Compound, Space group, Case, Functional, Result
Cs2AlH5, P4/mmm, -, mBEEF, volume 21.2 Å³/atom
Al2GeS, I-42d, at 4 GPa, HSE06, volume 20.8 Å³/atom
HfZrB4, P6/mmm, -1% biaxial strain in the (10-10) plane, r²SCAN, "density of states within about 0.2 eV of the Fermi level 0.098 states/eV per atom; energy relative to the unstrained cell 3.974 meV/atom; mean in-plane stress, positive in tension -6.456 GPa"
monoclinic PtGeNiSi3, Pm, -, PBEsol, theoretical band gap 0.00 eV